Computed values

formula	symmetry	functional	remark	energy of mixing from S and Se in the C2221 structure [meV/atom]
Se5S3	No. 1	OFR2	doubtful: it includes the strain energy of another functional's geometry	23.96
Se3S	No. 1	RPA@r2SCAN	-	7.680